[PET-MAD-S 1.6 (machine-learned potential)] RbTaBr6 (R-3m) (remark: without LO-TO splitting): highest optical phonon frequency at Γ = 229 cm^-1
[HSE06+D3] scandium oxyiodide (No. 12): distance from iodine to the closest atom in its first coordination shell = 2.889 angstrom, maximum distance from I to its first-shell neighbors = 4.391 angstrom